Simulation summary

Formula; System; Theory; Remark; Thermodynamic energy threshold E_thr at 0 K [eV]
gas-phase negative ion formation via e⁻ + TiOI → TiO + I⁻; -; PBE0-D3(BJ)//ωB97X-D3(BJ); not checked against measurements; 0.27
the gas-phase dissociative electron attachment e⁻ + 4-FC6H4NH2 → C6H4F (SMILES Fc1cc[c]cc1) + NH2⁻; parent molecule: 4-fluoroaniline; ωB97M-V//ωB97X-D3(BJ); not checked against measurements; 3.80
gas-phase dissociative electron attachment e⁻ + ReMe → Re + CH3⁻; -; B2GP-PLYP-D3(BJ)//ωB97X-D3(BJ); not checked against measurements; 2.11
dissociative electron ionisation of an isolated GaCl₃(C₂H₄) molecule into GaCl₂(C₂H₄)⁺, atomic chlorine and 2 outgoing electrons; -; ωB97M-V//ωB97X-D3(BJ); not checked against measurements; 11.23
non-resonant production of the Sn⁺/H⁻ ion pair by electron impact on gaseous SnH; -; ωB97M-V//ωB97X-D3(BJ); not checked against measurements; 8.83
Cl atom elimination from WH₂Cl₄ upon gas-phase electron capture to leave the WH₂Cl₃⁻ anion; -; CCSD(T)//ωB97X-D3(BJ); not checked against measurements; 0.37
the gas-phase dissociative ionization e⁻ + B(OMe)2 → B(OMe) + OCH3⁺ (rearranged) + 2 e⁻; -; B2GP-PLYP-D3(BJ)//ωB97X-D3(BJ); not checked against measurements; 10.86
the gas-phase dissociative electron attachment e⁻ + InCl2(NEtMe) → InCl2 + NEtMe⁻; -; PBE0-D3(BJ)//ωB97X-D3(BJ); not checked against measurements; 1.71
gas-phase dissociative ionization e⁻ + MoMe(CO)3 → MoMe(CO)2⁺ + CO + 2 e⁻; -; ωB97M-V//ωB97X-D3(BJ); not checked against measurements; 8.52
gas-phase dissociative electron attachment e⁻ + nBuNH2 → CH3CH2CH2CHNH2 + H⁻; parent molecule: butylamine; r²SCAN-D4//ωB97X-D3(BJ); not checked against measurements; 2.98
gas-phase dissociative electron attachment e⁻ + Sn(tBu)(NMe2)2 → Sn(NMe2)2 + tBu⁻; -; ωB97M-V//ωB97X-D3(BJ); not checked against measurements; 0.72
gas-phase electron-impact dissociative ionization e + AlCl₂(NCO) → AlCl₂⁺ + NCO + 2e; -; r²SCAN-D4//ωB97X-D3(BJ); not checked against measurements; 12.95
gas-phase dissociative electron attachment e⁻ + GaMe2(OAc) → GaMe2 + OAc⁻; -; r²SCAN-D4//ωB97X-D3(BJ); not checked against measurements; 1.81
the gas-phase dissociative ionization e⁻ + SeHBr → SeH⁺ + Br + 2 e⁻; -; r²SCAN-D4//ωB97X-D3(BJ); not checked against measurements; 11.96
ion-pair production in the gas phase (e + CH₂FCHF → C₂H₃F⁺ + F⁻ + e); parent molecule: 1,2-difluoroethyl radical; r²SCAN-D4//ωB97X-D3(BJ); not checked against measurements; 8.89
gas-phase ion-pair formation e⁻ + SiH2(OSiMe3) → SiH(OSiMe3)⁺ + H⁻ + e⁻; -; PBE0-D3(BJ)//ωB97X-D3(BJ); not checked against measurements; 9.72